Simulation summary

tetragonal yttrium niobate / DFT-HSE06 / E_form: -3.4 eV atom⁻¹
Pd5Si [Cmcm], neutral Pd vacancy (next to 12 Pd), 36-atom supercell / TM / DOS within ~0.4 eV of E_F: 0.698 states/eV per atom
Al6Au2Pd (1 0 0) surface [Immm], thickness t = 4.2 Å / DFT-r2SCAN / average distance from each atom to its closest neighbor: 2.521 Å / extent of the slab's atomic coordinates along the surface normal: 2.090 Å / minimum interatomic distance: 2.463 Å
InTi (1 0 0) surface [Pmma], thickness t = 9.7 Å / r²SCAN+SOC / vacuum work function: 4.2 eV
InBN2 (1 1 0) surface [I-42d], thickness t = 4.8 Å / DFT-HSE06 / computed min. direct gap: 1.719 eV
Ir2Ca3B [C2/c], neutral B vacancy, 24-atom supercell / HISS / DOS within ~0.4 eV of E_F: 0.334 states/eV per atom
Cu2Ce2Mg (1 0 0) surface [P4/mbm], thickness t = 3.9 Å / rev-vdW-DF2 / computed energy band gap: 0.0 eV
Ga5CoU [P4/mmm] / DFT (LDA) / DOS within ~0.4 eV of E_F: 0.895 states/eV per atom
AgAu2Sr5 [Fmmm] / DFT-PBEsol / cell parameter a: 11.67 Å / cell length b: 11.69 Å / lattice parameter c: 15.40 Å
As2O3 (arsenic trioxide) [C2], sheet, thickness of 3 layers / r²SCAN+D3(BJ) / cleavage energy E_cl: 0.2 J/m²
MnSnSb2O8 [Cmmm], neutral O interstitial, 24-atom cell / r²SCAN+rVV10 (remark: not the ground state) / DOS within ~0.4 eV of E_F: 0.134 states/eV per atom / spin polarization near the Fermi level: 87.21 % / cell spin magnetic moment: 9.815 μ_B / maximum local spin moment: 4.185 μ_B
Sc5CoNi4 [P4/mmm] / MACE-MPA-0 (machine-learned potential) / E_form: -0.5 eV atom⁻¹
Al3In5O12 [Imm2] / DFT-HSE06 / E_form: -2.0 eV atom⁻¹
Rh3ZrB [Pm-3m], Pd dopant on a Rh site, 1 of 24 replaced / TM (remark: doubtful: it includes the strain energy of another functional's geometry) / energy of substitution: 0.9 eV
Mg2Rh [Cmcm], neutral O interstitial, 36-atom cell, Mg-rich / DFT (LDA) (remark: doubtful: it includes the strain energy of another functional's geometry) / formation enthalpy: -3.5 eV
CoRuSrAs2 [I-4m2], K dopant on a Sr site, 1 of 5 replaced / MACE-MPA-0 (machine-learned potential) / energy of substitution: 1.3 eV
PtAu3 [R-3m], (11-20) surface, 7.1 Å film / DFT-HSE06 / computed energy band gap: 0.0 eV
Mn4CrNb5 [P4/mmm] / HSEsol / total magnetic moment per atom: 0.1 μB per atom
BaAuP [P-3m1], neutral P vacancy, 54-atom cell / TM / DOS within ~0.4 eV of E_F: 0.267 states/eV per atom
Zn2NiPd3 (0 1 0) surface [Cmmm], thickness t = 6.3 Å / DFT-HSE06 (remark: doubtful: it includes the strain energy of another functional's geometry) / E_surf: 1.3 J/m²
AgYLa2 [C2/m] / r²SCAN+D3(BJ)-ATM / DOS within ~0.4 eV of E_F: 1.095 states/eV per atom
InTaO4 (indium tantalate) [I41md], neutral antisite Ta on the In sublattice, 24-atom supercell / DFT-HSE06 (remark: doubtful: the moment doesn't fit the electron count, so bands are partly filled on this k-mesh) / computed width of the largest electronic gap close to E_F: 2.934 eV / computed energy of the lowest unoccupied state relative to the highest occupied state: 0.000 eV / cell spin magnetic moment: 1.499 μ_B / maximum local spin moment: 0.758 μ_B
W2ZrHf3Si6C12 [P31m] / DFT-HSE06 / computed energy band gap: 0.0 eV
Zn2BeSeTe2 (11-20) surface [P3m1], thickness t = 6.1 Å / HISS / electron affinity (EA): 3.5 eV
Co3RhRu2 (11-20) surface [P3m1], thickness t = 6.6 Å / DFT-PBEsol / E_surf: 3.1 J/m²
Al3CuNi2 (1 1 0) surface [P4/mmm], thickness t = 8.2 Å / DFT-HSE06 (remark: doubtful) / DOS within ~0.2 eV of E_F: 0.289 states/eV per atom
AlRbS2 (1 1 0) surface [Ama2], thickness t = 7.8 Å / DFT-r2SCAN / average distance from each atom to its closest neighbor: 2.434 Å / extent of the slab's atomic coordinates along the surface normal: 7.053 Å / minimum interatomic distance: 2.071 Å
GeSi3C3Sn [P1] / DFT-r2SCAN / DOS within ~0.4 eV of E_F: 0.124 states/eV per atom
Sr3In2As4 [C2/m], (010) surface, 8.7 Å film / DFT-HSE06 / E_surf: 0.7 J/m²
TiAuAl [I4mm], In substituting for Al, 1 in 9 / DFT-r2SCAN / energy of substitution: 0.8 eV
In4Ni3 (1 1 0) surface [C2/m], thickness t = 3.9 Å / HISS (remark: doubtful) / DOS within ~0.2 eV of E_F: 0.391 states/eV per atom
Mo3Cr [Pm-3n] / DFT-HSE06 / DOS within ~0.4 eV of E_F: 0.456 states/eV per atom